ZrHSeI (space group R3m) | r2SCAN+rVV10 | electrons per atom (filled shells, I 5p) 5.1 | band centre from the valence band top (filled shells, I 5p) -3.18 eV
ZnAuLa2 (space group Pmma) | DFT-r2SCAN | resistivity times mean free path along worst axis 18.8 ×10⁻¹⁶ Ω m²
PaNdBa2As4 (space group P2/m) | r2SCAN+rVV10 shifted to the HSE06 gap | refractive index at long wavelengths 3.64 | electronic permittivity 13.2 | refractive index at 589 nm 3.36 | birefringence at long wavelengths 0.243 | birefringence at 589 nm 0.300 | onset of direct absorption at 1 per μm 0.64 eV
AuPd4Co (space group Pmmm) | DFT-r2SCAN | states at Fermi level with spin-orbit coupling 0.70 per eV per atom
Ti5InTe8 (space group C2/m) | r2SCAN+rVV10 | resistivity times mean free path along worst axis 313 ×10⁻¹⁶ Ω m² | spin polarisation of current -4 %
BiAu6Pd2 (space group C2/m) | DFT-r2SCAN | absorption of a small sphere in water (400 to 700 nm) 20 μm²/μm³ | absorption of a small sphere in water (700 to 1350 nm) 3.9 μm²/μm³
TaNb2Au2 (space group I4/mmm) | DFT-r2SCAN | plasma frequency 4.14 eV | rms Fermi velocity 4.16 ×10⁵ m/s | resistivity times mean free path 12.6 ×10⁻¹⁶ Ω m² | lowest plasma frequency 3.11 eV | highest plasma frequency 4.57 eV | resistivity times mean free path along best axis 10.8 ×10⁻¹⁶ Ω m²
Fe2AlSi (space group P4/mmm) | DFT-r2SCAN | reflectance (450 nm) 44 % | reflectance (550 nm) 49 % | reflectance (633 nm) 45 % | reflectance (650 nm) 44 %
HgBaGeS4 (space group Ama2) | r2SCAN+rVV10 | volume 26.5 Å³/atom
AuPtPd2 (space group R-3m) | DFT-r2SCAN | resistivity times mean free path along worst axis 11.1 ×10⁻¹⁶ Ω m² | spin polarisation of current 9 %
AlIr4Y2Ge3 (space group P-4m2) | DFT-r2SCAN | volume 17.7 Å³/atom
GaNi3La2 (space group P63/mmc) | DFT-r2SCAN | reflectance (450 nm) 52 % | reflectance (550 nm) 62 % | reflectance (633 nm) 61 % | reflectance (650 nm) 61 %
Ta2Nb3Mo3 (space group Immm) | DFT-r2SCAN | shear modulus 66.5 GPa | Young's modulus 181 GPa | Poisson ratio 0.36 | density 11.3 g/cm³ | hydrostatic bulk modulus 213 GPa | universal anisotropy index 1.1
Co2Fe2Ge (space group R-3m) | DFT-r2SCAN | log moment slope with log volume 0.57 | hydrostatic bulk modulus 186 GPa
PaNiRa2O6 (space group Fm-3m) | r2SCAN+U | magnetic moment 0.10 μB/atom
CePaN2 (space group R-3m) | DFT-r2SCAN | permittivity at 633 nm (ε1) -0.76 | permittivity at 633 nm (ε2) 6.7